DFT-HSE06 run on tetragonal GeO₄Ti (I4̄m2), keeping the TiSnO₄ lattice finished: theoretical Eg^dir = 3.830 eV
r2SCAN+rVV10+SOC run on hexagonal CdPRb (P6₃/mmc) finished: theoretical energy band gap = 0.6 eV